Computed values

crystal & system & theory & remark & result \\
\hline
H-terminated Si$_{0.5}$Ge$_{0.5}$(001)-(2×1), pseudomorphically strained to Si (−2.0%) & reaction H* + H* → H2(g) (recombinative desorption) at the two atoms of one dimer (Si-H and Si-H), 2.36 nm² supercell & transition-state theory on ωB97M-V//r2SCAN+rVV10 & r2SCAN+rVV10 missed its lab check on barriers; one random arrangement of the alloy & lg(k/s⁻¹) at 400 °C -8.0; lg(k/s⁻¹) at 600 °C -3.0; lg(k/s⁻¹) at 800 °C 0.1; lg(k/s⁻¹) at 1000 °C 2.2 \\
SiO$_2$(101) surface (α-cristobalite) bearing 4.9 OH/nm² as single silanols & reaction O-H* + Si(nPr)Cl3 → O-SiCl3* + C3H8 (first ligand exchange), 1.63 nm² supercell & transition-state theory on r2SCAN+rVV10 & this method missed its lab check on barriers & log10 of the surface reaction rate constant in s⁻¹, starting from the adsorbed state, at 300 °C -4.4; log10 of the surface reaction rate constant in s⁻¹, starting from the adsorbed state, at 400 °C -2.1 \\
otherwise H-covered Si (001)-2×1 surface with +3.0% in-plane lattice strain & reaction Cl* + H* → HCl(g) (recombinative desorption; both atoms leave one Si atom) with both atoms from the first of two neighbouring top atoms that aren't dimerised (SiH-Cl and SiH-H), 2.51 nm² supercell & transition-state theory on ωB97M-V//r2SCAN+rVV10 with a CCSD(T) cluster correction & r2SCAN+rVV10 missed its lab check on barriers & lg(k/s⁻¹) at 400 °C -8.1; lg(k/s⁻¹) at 600 °C -3.0; lg(k/s⁻¹) at 800 °C 0.1; lg(k/s⁻¹) at 1000 °C 2.3 \\